Simulation summary

KTlUI6 (space group P-31c) / r2SCAN+U / number of electrons in occupied 5f states per U atom 2.8 / band center ε_5f − E<sub>VBM</sub> of occupied U states -0.89 eV / number of electrons in occupied 5p states per I atom 5.3 / band center ε_5p − E<sub>VBM</sub> of occupied I states -1.34 eV
Hg(AsF<sub>6</sub>)Br (space group P1, #1) / r2SCAN+rVV10 / number of electrons in occupied 4p states per Br atom 5.3 / band center ε_4p − E<sub>VBM</sub> of occupied Br states -0.96 eV / number of electrons in occupied 2p states per F atom 5.5 / band center ε_2p − E<sub>VBM</sub> of occupied F states -3.49 eV